First-principles data

[DFT-PBE] (001)-oriented AlTaO₄ surface in P2/c, no. 13, 9.9 Å thick: ⟨d_NN⟩ = 1.878 Å, slab thickness between the outermost nuclei = 9.037 Å, shortest nearest-neighbor distance = 1.838 Å
[DFT-r2SCAN] (001)-oriented Ti₂MoSi₆ surface in C222, no. 21, 12.9 Å thick: ⟨d_NN⟩ = 2.543 Å, slab thickness between the outermost nuclei = 10.91 Å, shortest nearest-neighbor distance = 2.520 Å
[rev-vdW-DF2] SnCuS₂ in P4mm, no. 99, free-standing 2D crystal, 2L: ⟨d_NN⟩ = 2.417 Å, distance between the outermost atomic planes = 5.802 Å, average spacing between neighboring layers = 4.056 Å
[DFT-PBE] (112̄0)-oriented In₂CS surface in R3m, no. 160, 5.8 Å thick: ⟨d_NN⟩ = 2.264 Å, slab thickness between the outermost nuclei = 4.184 Å, shortest nearest-neighbor distance = 2.136 Å
[DFT-PBEsol] (112̄0)-oriented In₂Ga₃P₅ surface in R3m, no. 160, 5.9 Å thick: ⟨d_NN⟩ = 2.393 Å, slab thickness between the outermost nuclei = 4.697 Å, shortest nearest-neighbor distance = 2.318 Å
[DFT-PBE] (112̄0)-oriented MgZnO₂ surface in R3̄m, no. 166, 7.6 Å thick: ⟨d_NN⟩ = 2.060 Å, slab thickness between the outermost nuclei = 6.015 Å, shortest nearest-neighbor distance = 2.000 Å
[DFT-PBEsol] (100)-oriented GeSiO₄ surface in Cmmm, no. 65, 6.1 Å thick: ⟨d_NN⟩ = 1.746 Å, slab thickness between the outermost nuclei = 5.812 Å, shortest nearest-neighbor distance = 1.666 Å
[DFT-PBEsol] ReRu3 in P63/mmc, (0001) surface, 6.4 Å film: ⟨d_NN⟩ = 2.575 Å, slab thickness between the outermost nuclei = 4.128 Å, shortest nearest-neighbor distance = 2.563 Å
[PBE+D3(BJ)] HfSeTe in P3m1, no. 156, free-standing 2D crystal, 4L: ⟨d_NN⟩ = 2.734 Å, distance between the outermost atomic planes = 22.54 Å, average spacing between neighboring layers = 6.385 Å
[DFT-PBE] (001)-oriented NbW surface in P2₁/m, no. 11, 10.6 Å thick: ⟨d_NN⟩ = 2.689 Å, slab thickness between the outermost nuclei = 8.990 Å, shortest nearest-neighbor distance = 2.602 Å
[DFT-PBE] Mg4Ag5Cd in P4/mmm, (110) surface, 9.5 Å film: ⟨d_NN⟩ = 2.860 Å, slab thickness between the outermost nuclei = 7.488 Å, shortest nearest-neighbor distance = 2.826 Å
[DFT-r2SCAN] (112̄0)-oriented CsLuS₂ surface in R3̄m, no. 166, 8.1 Å thick: ⟨d_NN⟩ = 2.811 Å, slab thickness between the outermost nuclei = 7.084 Å, shortest nearest-neighbor distance = 2.527 Å